Simulation summary

[PET-OMAD-S (machine-learned potential)] AuAl in R-3m, No. 166: energy relative to the P21/m phase = 108.7 meV atom⁻¹
[DFT (PBEsol)] molybdenum(VI) oxide (MoO3) in Cmcm, No. 63 (remark: doubtful: it includes the strain energy of another functional's geometry): energy relative to the P21/m phase = 12.03 meV atom⁻¹
[PET-OMat-S (machine-learned potential)] BaSb2 in Pa-3: energy relative to the P21/m phase = 471.6 meV atom⁻¹
[r2SCAN+D4] α-sodium hydroxide in Cmcm, No. 63: energy relative to the P21/m phase = 0.34 meV atom⁻¹